Simulation summary

When the point defect Sc(i) in silicon-I (in its lowest form at each charge) is calculated with HSE06 (remark: the spin is unsure; a charge isn't stable at this strain), the change in formation energy at +2% biaxial strain in the (001) plane in the most favourable orientation (charge 0) is -161 meV.
When the O(i)–P(Ge) complex in zinc-blende Si0.5Ge0.5 (#216) (an ordered alloy, in its lowest form at each charge) is calculated with HSE06 (remark: a charge isn't stable at this strain; not checked against measurements), the change in formation energy at +2% biaxial strain in the (001) plane in the most favourable orientation (charge -1, Fermi level at the valence band top) is -206 meV.